Nb₂CN (space group R3̄m), neutral N vacancy, calculated in a cell of 28 atoms | DFT-LDA | DOS within ~0.4 eV of EF: 0.341 states/eV per atom